At the r2SCAN+U level, MgNiO2 in R-3m (at 300 K) shows a frequency below which heat is carried (50%) of 119 cm-1 and a frequency below which heat is carried (90%) of 341 cm-1.

According to r2SCAN, La3CdAlS7 in P63 (at 600 K) has a frequency below which heat is carried (50%) of 34 cm-1 and a frequency below which heat is carried (90%) of 83 cm-1.

According to r2SCAN, ScLa3O6 in Cmc21 (at 300 K) has a frequency below which heat is carried (50%) of 47 cm-1 and a frequency below which heat is carried (90%) of 161 cm-1.

According to r2SCAN+rVV10, ordered WSe0.5S1.5 in Pm (at 600 K) has a frequency below which heat is carried (50%) of 78 cm-1 and a frequency below which heat is carried (90%) of 126 cm-1.

At the r2SCAN level, Cr2FeSeS3 in Cm (at 600 K) shows a frequency below which heat is carried (50%) of 60 cm-1 and a frequency below which heat is carried (90%) of 158 cm-1.

According to r2SCAN, CsSiP2O7F in P21 (at 600 K) has a frequency below which heat is carried (50%) of 124 cm-1 and a frequency below which heat is carried (90%) of 500 cm-1.

According to r2SCAN+rVV10, Al2SrSe2S2 in Cccm (at 600 K) has a frequency below which heat is carried (50%) of 45 cm-1 and a frequency below which heat is carried (90%) of 164 cm-1.

According to r2SCAN+U, NiTi2O10P2 in P21/c (at 300 K) has a frequency below which heat is carried (50%) of 75 cm-1 and a frequency below which heat is carried (90%) of 210 cm-1.

According to r2SCAN, SrCaO2 in I41/amd (at 300 K) has a frequency below which heat is carried (50%) of 56 cm-1 and a frequency below which heat is carried (90%) of 179 cm-1.

According to r2SCAN, lautite (CuAsS) (at 300 K) has a frequency below which heat is carried (50%) of 38 cm-1 and a frequency below which heat is carried (90%) of 86 cm-1.

According to r2SCAN, CuCsO2 in Cmcm (at 300 K) has a frequency below which heat is carried (50%) of 198 cm-1 and a frequency below which heat is carried (90%) of 322 cm-1.

According to r2SCAN, ScGeNbO6 in P42nm (at 300 K) has a frequency below which heat is carried (50%) of 93 cm-1 and a frequency below which heat is carried (90%) of 241 cm-1.